Calculations on Pd_6/α-cristobalite SiO2(101), F coverage 4.9 per nm² (lowest-lying isomer found, unreacted with the support) with PBEsol (remark: the same calculation in r2SCAN+rVV10 missed its lab check; an atom lies within the surface) yield a binding energy per atom against isolated adatoms (positive if bound) of 1.42 eV and an energy to detach one atom as an isolated adatom of 2.14 eV.

Calculations on a C atom (bonded to 3 H and Al) of intact adsorbed AlHMe2 on hydroxylated monoclinic HfO2(-111), with 2.3 terminal OH and 2.3 bridging OH per nm² (coverage 0.76 per nm²) with HSE06 ΔSCF on r2SCAN+rVV10 geometries (remark: its lab check passed, but had no case like this; a bond of the surface opens) yield a core-level C 1s binding energy (from the vacuum level of the adsorbate-free surface, calibrated to one measured line) of 287.80 eV.